Computed values

A top In atom (originally bonded to 3 O and 3 F) carrying 1 NH2 (the surface has 1 F fewer) on fluorinated bixbyite In2O3(111), with 3.4 F per nm² (1.78 nm² cell) was studied in r2SCAN+rVV10, where its Bader atomic charge of In equals 1.95 e, its total Bader charge on the ligands equals -0.50 e, its outward movement of the In atom equals 0.09 angstrom, its minimum In-surface bond length equals 2.12 angstrom and its remaining back-bond count of the In atom to the surface equals 5.
In on Ga's site in Ga7AlAs8 [F-43m] (an ordered alloy, on the 24g site with 4 As neighbours at a mean 2.46 Å) was studied in DFT-r2SCAN, where its net atomic charge of In from Bader analysis, defect charge state 0 equals 0.83 e.
In at the Cd position in Mg3CdTe4 [P-43m] (alloy with an ordered atomic arrangement) was studied in r2SCAN+rVV10 (remark: this charge state isn't settled), where its net atomic charge of In from Bader analysis, defect charge state +1 equals 0.89 e and its net atomic charge of In from Bader analysis, defect charge state -1 equals 0.30 e.